Calculations on Lu(CH3ON)2(HCO2)3 (space group C2) with DFT (r2SCAN) yield a heat of formation of -1.05 eV per atom.